Calculations on MgHfFe4 (space group F-43m) with PET-OMat-S (machine-learned potential) yield a formation energy of -0.16 eV/atom.
With r2SCAN+rVV10, we obtain for cubic Cr3 W5 (space group No. 229) a formation energy of 0.15 eV/atom.
With PET-OMat-S (machine-learned potential), we obtain for orthorhombic As1 In5 N4 (space group No. 44) a formation energy of 0.07 eV/atom.
With DFT-HSE06, we obtain for rhombohedral As1 I1 Mg2 (space group No. 160) (remark: doubtful: it includes the strain energy of another functional's geometry) a formation energy of -0.81 eV/atom.
Calculations on monoclinic ordered Rb0.5Na0.5Ag2AuS2 (space group No. 12) with BLYP yield a formation energy of -0.48 eV/atom.
Calculations on trigonal Mo1 Nb1 S3 Se1 (space group No. 156) with DFT (LDA) (remark: doubtful: it includes the strain energy of another functional's geometry) yield a formation energy of -1.02 eV/atom.
With DFT-HSE06, we obtain for Zr4AlSiN2 (space group P-6m2) (remark: doubtful: it includes the strain energy of another functional's geometry) a formation energy of -1.21 eV/atom.
With OFR2, we obtain for orthorhombic Ga1 Hf3 Rh6 Zn2 (space group No. 71) (remark: doubtful: it includes the strain energy of another functional's geometry) a formation energy of -0.86 eV/atom.